Simulation summary

Within ωB97X-D3(BJ), the gas-phase insertion YCl3 + SiF2 → Y(SiClF2)Cl2 (remark: the bond is only partly broken in the product) is found to have a q_Hirshfeld(Y) in the product of 0.69 e and a q_Hirshfeld(Si) in the product of 0.35 e.